Simulation summary

Zr3Cr2N5 [No. 12], neutral chromium vacancy, 30-atom cell by PBEsol+DMFT => largest screened d-shell local moment in the paramagnetic phase 2.610 μ_B, largest instantaneous d-shell magnetic moment 2.890 μ_B